DFT results

Task: estimate the r2SCAN+rVV10 result for HfO₂ (polar orthorhombic, No. 29) doped with Y and V on 9.38% and 9.38% of the cation sites respectively (stress-free, one SQS (Hf₂₆Y₃V₃O₆₄), homogeneous switching, polar layers become spacers and spacers become polar) (remark: not checked against measurements).
Answer: reaction energy of polarization switching, E_final − E_initial, without dopant rearrangement 12.2 meV per formula unit and Ps = ΔP/2 along the c axis 44.0 μC cm⁻²

Q: What does r2SCAN+rVV10 give for Y,H-codoped polar orthorhombic ZrO₂ (Pca2₁) with Y on 6.25% of cation sites and H on 3.12% of anion sites (stress-free, one SQS (Zr₃₀Y₂O₆₂H₂), homogeneous switching, polar layers become spacers and spacers become polar) (remark: not checked against measurements)?
A: The reaction energy of polarization switching, E_final − E_initial, without dopant rearrangement is 24.2 meV per formula unit and the Ps = ΔP/2 along the c axis is 50.4 μC cm⁻².

Q: What does DFT (PBEsol) give for polar o-Hf₀.₅Zr₀.₅O₂ with 6.25% of the cations replaced by Sn ((111) film, 0% biaxial strain, Hf₁₅Zr₁₅Sn₂O₆₄ SQS cell, homogeneous polarization switching with polar and spacer layers interchanged) (remark: not checked against measurements)?
A: The reaction energy of polarization switching, E_final − E_initial, without dopant rearrangement is 0.1 meV per formula unit and the Ps = ΔP/2 along the c axis is 52.7 μC cm⁻².

Task: estimate the r2SCAN+rVV10 result for polar orthorhombic (Pca21) HfO2 with Ce on 12.5% of the cation sites ((001) film at +2% biaxial strain, one quasi-random Hf28Ce4O64 cell, uniform polarization reversal with the polar and spacer layers swapping roles) (remark: not checked against measurements).
Answer: reaction energy of polarization switching, E_final − E_initial, without dopant rearrangement 5.1 meV per formula unit and Ps = ΔP/2 along the c axis 41.9 μC cm⁻²

Q: What does DFT-LDA give for polar orthorhombic (Pca21) ZrO2 with uncompensated vacancies on 1.56% of the O sites ((001) film at +2% biaxial strain, Zr32O63 cell, uniform polarization reversal through the tetragonal structure) (remark: not checked against measurements)?
A: The reaction energy of polarization switching, E_final − E_initial, without dopant rearrangement is 0.2 meV per formula unit and the Ps = ΔP/2 along the c axis is 52.0 μC cm⁻².

Task: estimate the DFT-LDA result for polar orthorhombic (Pca21) HfO2 with Be on 3.12% of the cation sites and compensating vacancies on 1.56% of the O sites ((111) film at 0% biaxial strain, one quasi-random Hf31BeO63 cell, uniform polarization reversal with the polar and spacer layers swapping roles) (remark: not checked against measurements).
Answer: reaction energy of polarization switching, E_final − E_initial, without dopant rearrangement -4.3 meV per formula unit and Ps = ΔP/2 along the c axis 50.5 μC cm⁻²

Q: What does DFT (r2SCAN) give for polar orthorhombic (Pca21) Hf0.5Zr0.5O2 with Zn on 3.12% of the cation sites and compensating vacancies on 1.56% of the O sites ((001) film at 0% biaxial strain, one quasi-random Zr16Hf15ZnO63 cell, uniform polarization reversal with the polar and spacer layers swapping roles) (remark: not checked against measurements)?
A: The reaction energy of polarization switching, E_final − E_initial, without dopant rearrangement is 16.6 meV per formula unit and the Ps = ΔP/2 along the c axis is 48.3 μC cm⁻².

Task: estimate the DFT-LDA result for HfO₂ (polar orthorhombic Pca2₁) doped with In on 6.25% of the cation sublattice and charge-balanced by vacancies on 1.56% of O sites (Hf₃₀In₂O₆₃ SQS (one configuration), (001) film strained biaxially by -2%, collective polarization reversal, anions crossing the cation planes, Pbcm-mediated) (remark: not checked against measurements).
Answer: reaction energy of polarization switching, E_final − E_initial, without dopant rearrangement 11.2 meV per formula unit and Ps = ΔP/2 along the c axis 67.9 μC cm⁻²

Task: estimate the DFT-LDA result for polar orthorhombic (Pca21) ZrO2 with Zn on 3.12% of the cation sites and compensating vacancies on 1.56% of the O sites ((001) film at +2% biaxial strain, one quasi-random Zr31ZnO63 cell, uniform polarization reversal through the tetragonal structure) (remark: not checked against measurements; the tetragonal structure is no minimum here, so the path may pass by others).
Answer: reaction energy of polarization switching, E_final − E_initial, without dopant rearrangement 6.6 meV per formula unit and Ps = ΔP/2 along the c axis 45.7 μC cm⁻²

Q: What does DFT-LDA give for polar orthorhombic Hf₀.₅Zr₀.₅O₂ (S.G. 29, Pca21), 3.12% O site vacancies, uncompensated ((001) film, -2% biaxial strain, Hf₁₆Zr₁₆O₆₂ SQS cell, homogeneous polarization switching with polar and spacer layers interchanged) (remark: not checked against measurements)?
A: The reaction energy of polarization switching, E_final − E_initial, without dopant rearrangement is 9.1 meV per formula unit and the Ps = ΔP/2 along the c axis is 62.8 μC cm⁻².

Task: estimate the r2SCAN+rVV10 result for Hf₀.₅Zr₀.₅O₂ (polar orthorhombic, No. 29) doped with Sc and Mo on 12.5% and 6.25% of the cation sites respectively (stress-free, one SQS (Hf₁₃Zr₁₃Sc₄Mo₂O₆₄), homogeneous switching, polar layers become spacers and spacers become polar) (remark: not checked against measurements).
Answer: reaction energy of polarization switching, E_final − E_initial, without dopant rearrangement 0.4 meV per formula unit and Ps = ΔP/2 along the c axis 48.3 μC cm⁻²

Q: What does DFT (r2SCAN) give for HfO₂ (polar orthorhombic Pca2₁) doped with Gd on 6.25% of the cation sublattice and charge-balanced by vacancies on 1.56% of O sites ((001) film, +1% biaxial strain, Hf₃₀Gd₂O₆₃ SQS cell, homogeneous polarization switching via the tetragonal phase) (remark: not checked against measurements; the tetragonal structure is no minimum here, so the path may pass by others)?
A: The reaction energy of polarization switching, E_final − E_initial, without dopant rearrangement is 21.9 meV per formula unit and the Ps = ΔP/2 along the c axis is 43.7 μC cm⁻².

Task: estimate the r2SCAN+rVV10 result for polar o-Hf₀.₅Zr₀.₅O₂ with 12.5% of the cations replaced by Ce ((001) film, +2% biaxial strain, Hf₁₄Zr₁₄Ce₄O₆₄ SQS cell, homogeneous polarization switching with polar and spacer layers interchanged) (remark: not checked against measurements).
Answer: reaction energy of polarization switching, E_final − E_initial, without dopant rearrangement 3.9 meV per formula unit and Ps = ΔP/2 along the c axis 41.0 μC cm⁻²

Task: estimate the DFT-LDA result for Hf₀.₅Zr₀.₅O₂ (orthorhombic, Pca21, polar) with 6.25% of the anions replaced by Se (fully relaxed, one Hf₁₆Zr₁₆O₆₀Se₄ SQS, uniform switching through the tetragonal P4_2/nmc structure) (remark: not checked against measurements; the tetragonal structure is no minimum here, so the path may pass by others).
Answer: reaction energy of polarization switching, E_final − E_initial, without dopant rearrangement 7.3 meV per formula unit and Ps = ΔP/2 along the c axis 66.6 μC cm⁻²

Task: estimate the DFT-LDA result for polar orthorhombic (Pca21) HfO2 with Mg on 6.25% of the cation sites and compensating vacancies on 3.12% of the O sites ((111) film at +2% biaxial strain, one quasi-random Hf30Mg2O62 cell, uniform polarization reversal with the polar and spacer layers swapping roles) (remark: not checked against measurements).
Answer: reaction energy of polarization switching, E_final − E_initial, without dopant rearrangement 32.1 meV per formula unit and Ps = ΔP/2 along the c axis 44.3 μC cm⁻²

Q: What does DFT-LDA give for Hf₀.₇₅Zr₀.₂₅O₂ (polar orthorhombic Pca2₁) doped with Mg on 3.12% of the cation sublattice and charge-balanced by vacancies on 1.56% of O sites (stress-free, one SQS (Hf₂₃Zr₈MgO₆₃), homogeneous switching, polar layers become spacers and spacers become polar) (remark: not checked against measurements)?
A: The reaction energy of polarization switching, E_final − E_initial, without dopant rearrangement is 21.6 meV per formula unit and the Ps = ΔP/2 along the c axis is 53.1 μC cm⁻².

Task: estimate the r2SCAN+rVV10 result for polar orthorhombic (Pca21) Hf0.75Zr0.25O2 with Ti on 3.12% of the cation sites (stress-free, one quasi-random Hf23Zr8TiO64 cell, uniform polarization reversal with the polar and spacer layers swapping roles) (remark: not checked against measurements).
Answer: reaction energy of polarization switching, E_final − E_initial, without dopant rearrangement -0.6 meV per formula unit and Ps = ΔP/2 along the c axis 53.9 μC cm⁻²

Task: estimate the DFT (PBEsol) result for polar o-Hf₀.₂₅Zr₀.₇₅O₂ with 3.12% of the cations replaced by Ti (stress-free, one SQS (Zr₂₄Hf₇TiO₆₄), homogeneous switching, polar layers become spacers and spacers become polar) (remark: not checked against measurements).
Answer: reaction energy of polarization switching, E_final − E_initial, without dopant rearrangement 0.7 meV per formula unit and Ps = ΔP/2 along the c axis 54.2 μC cm⁻²

Q: What does DFT (PBEsol) give for polar orthorhombic (Pca21) HfO2 with Sc on 6.25% of the cation sites and compensating vacancies on 1.56% of the O sites ((001) film at +3% biaxial strain, one quasi-random Hf30Sc2O63 cell, uniform polarization reversal through the tetragonal structure) (remark: not checked against measurements; the tetragonal structure is no minimum here, so the path may pass by others)?
A: The reaction energy of polarization switching, E_final − E_initial, without dopant rearrangement is 6.4 meV per formula unit and the Ps = ΔP/2 along the c axis is 39.4 μC cm⁻².

Q: What does DFT (PBEsol) give for Y,Cl-codoped polar orthorhombic ZrO₂ (Pca2₁) with Y on 6.25% of cation sites and Cl on 3.12% of anion sites (stress-free, one SQS (Zr₃₀Y₂O₆₂Cl₂), homogeneous switching, polar layers become spacers and spacers become polar) (remark: not checked against measurements)?
A: The reaction energy of polarization switching, E_final − E_initial, without dopant rearrangement is 51.6 meV per formula unit and the Ps = ΔP/2 along the c axis is 45.9 μC cm⁻².

Task: estimate the r2SCAN+rVV10 result for polar orthorhombic (Pca21) HfO2 with Al on 12.5% of the cation sites and compensating vacancies on 3.12% of the O sites ((111) film at -2% biaxial strain, one quasi-random Hf28Al4O62 cell, uniform polarization reversal through the tetragonal structure) (remark: not checked against measurements; a more distorted form of the stress-free polar phase is lower; the tetragonal structure is distorted).
Answer: reaction energy of polarization switching, E_final − E_initial, without dopant rearrangement -5.8 meV per formula unit, Ps = ΔP/2 along the c axis 41.5 μC cm⁻² and spontaneous polarization Ps perpendicular to the film plane 24.8 μC cm⁻²

Task: estimate the r2SCAN+rVV10 result for polar orthorhombic (Pca21) HfO2 with Ho on 6.25% of the cation sites and compensating vacancies on 1.56% of the O sites (stress-free, one quasi-random Hf30Ho2O63 cell, uniform polarization reversal with the polar and spacer layers swapping roles) (remark: not checked against measurements).
Answer: reaction energy of polarization switching, E_final − E_initial, without dopant rearrangement 16.0 meV per formula unit and Ps = ΔP/2 along the c axis 49.6 μC cm⁻²

Task: estimate the DFT (r2SCAN) result for HfO₂ (polar orthorhombic, No. 29) doped with Al and Nb on 6.25% and 6.25% of the cation sites respectively ((001) film, 0% biaxial strain, Hf₂₈Al₂Nb₂O₆₄ SQS cell, homogeneous polarization switching via the tetragonal phase) (remark: not checked against measurements; the tetragonal structure is distorted).
Answer: reaction energy of polarization switching, E_final − E_initial, without dopant rearrangement 2.8 meV per formula unit and Ps = ΔP/2 along the c axis 46.1 μC cm⁻²

Task: estimate the DFT (PBEsol) result for polar orthorhombic ZrO₂ (S.G. 29, Pca21), 3.12% O site vacancies, uncompensated ((001) film, +2% biaxial strain, Zr₃₂O₆₂ supercell, uniform switching with polar and spacer layers exchanging roles) (remark: not checked against measurements; an electronic state is unsure).
Answer: reaction energy of polarization switching, E_final − E_initial, without dopant rearrangement 16.8 meV per formula unit and Ps = ΔP/2 along the c axis 48.6 μC cm⁻²

Q: What does DFT (r2SCAN) give for Hf₀.₅Zr₀.₅O₂ (polar orthorhombic, No. 29) doped with Mg and W on 3.12% and 3.12% of the cation sites respectively (stress-free, one SQS (Hf₁₅Zr₁₅MgWO₆₄), homogeneous switching, polar layers become spacers and spacers become polar) (remark: not checked against measurements)?
A: The reaction energy of polarization switching, E_final − E_initial, without dopant rearrangement is -1.0 meV per formula unit and the Ps = ΔP/2 along the c axis is 50.4 μC cm⁻².